DFT results

Compound & Symmetry & Case & Functional & Remark & Largest local magnetic moment (spin contribution) [Bohr magnetons] \\
\hline
MnSe₂O₅ & C2/c & (001) surface plane, 10.2 Å thick film & HISS & - & 4.474 \\
MnPt2Se6 & - & sheet & DFT-PBEsol & - & 2.997 \\
matlockite-type BaFI & P4/nmm & V_{I}⁰ defect, 24-atom host supercell & DFT-r2SCAN & - & 0.015 \\
rutile GeO2 & P42/mnm & Rh substituting for Ge, 1 in 8 & TASK & doubtful: differences from other cells or methods may come from unequal k-meshes, smearings or other settings & 0.651 \\
NbNiSi₂ & P4/nmm & (100) surface plane, 3.5 Å thick film & DFT-HSE06 & - & 0.024 \\
Mg₄CuO₅ & I4/mmm & - & HSEsol & - & 0.773 \\
Mn₂CoO₆ & P3̄1m & - & HSE03 & doubtful & 2.997 \\
ilmenite-type ZnGeO3 & R-3 & Re substituting for Zn, 1 in 8 & DFT-r2SCAN & doubtful & 0.708 \\